First-principles data

mTASK gives cupric oxide (No. 156) a computed band gap of 0.00 eV.
DFT (LDA) predicts that Pd2Tl3 (No. 164) (remark: without LO-TO splitting) has an ω_max(Γ) of 155 cm⁻¹.
PBEsol+D3 predicts that Sr3Se2Te (P-3m1) has a computed direct gap E_g,dir of 2.206 eV.
DFT-PBEsol predicts that CsHF (No. 12) (at 4.5 GPa) has a lowest q = 0 optical phonon frequency ν_opt (minus sign if imaginary) of 34.68 cm⁻¹, a mean high-frequency relative permittivity of 2.642 and a n_avg (long-wavelength limit, mean over directions) of 1.625.
DFT (r2SCAN) predicts that Zr2CuAs4 (P-4m2) has a heat of formation of -0.81 eV/atom.
r²SCAN+D3(BJ) gives Ga2PbBr6 (No. 146) a V/N of 33.5 Å³/atom.
SOGGA predicts that Sc2ZnAl (Fm-3m) has a V/N of 18.4 Å³/atom.
DFT (r2SCAN) gives Cd2SeTe (No. 166) a density of 7.018 g/cm^3, an avg. NN distance r_NN of 2.913 Å, a unit cell dimension a of 4.151 Å, a cell parameter along the c axis of 20.53 Å and an average nearest-neighbor distance at the 6-coordinate Cd site of 2.946 Å.